{"compound": "amorphous oxide of In and Ga in the atomic ratio 1:5", "system": "O atom (bonded to 1 In and 2 Ga; 3.77 Å from the defect) at an O vacancy holding one H (charge -1; as H on metal; the missing O was bonded to 1 In and 2 Ga; nearest metals Ga at 1.6 Å, Ga at 2.0 Å, In at 2.2 Å, Ga at 3.3 Å and Ga at 3.3 Å)", "method": "DFT-r2SCAN", "remark": "such values missed their lab check; a learned potential made the glass; metals trap two of the electrons, and in HSE06 such forms are almost never as stable as charge +1", "quadrupole coupling C_Q of ¹⁷O [MHz]": 4.61, "field-gradient asymmetry η": 0.03}
{"compound": "tetragonal SrTiO3", "space_group": "I4/mcm", "system": "Au on Ti's site, net spin 1 μB at charge 0 and 0 μB at charge -1", "method": "HSE06 + one-dimensional multiphonon theory", "remark": "one charge is never the lowest (negative U); depends on the cell's size; may include a distortion of the host itself; other routes probably dominate; depends on where the coupling is taken; such values missed their lab check badly, and real capture can be far faster", "direct multiphonon capture cross-section at 300 K (hole capture at charge -1) [cm²]": 2.9e-15, "direct multiphonon capture cross-section at 150 K (hole capture at charge -1) [cm²]": 2.5e-15, "direct multiphonon capture cross-section at 450 K (hole capture at charge -1) [cm²]": 3.5e-15, "direct multiphonon capture coefficient at 300 K (hole capture at charge -1) [cm³/s]": 1.9e-08, "activation energy of the capture cross-section near 300 K (hole capture at charge -1) [eV]": 0.01}